HSE06 hybrid DFT run on YUO4 in P4/mmm, +2.4% (001) biaxial strain (remark: doubtful) finished: calculated band gap = 0.00 eV
HSE06 hybrid DFT run on LiBaAgHfS4 in P-42c finished: calculated band gap = 2.81 eV
HSE06 hybrid DFT run on CoNiAgAl3 in I4/mmm, I4/mmm order with 100% unlike pairs finished: calculated band gap = 0.00 eV
DFT-LDA run on Na2SrBe2F8 in R-3m finished: calculated band gap = 6.77 eV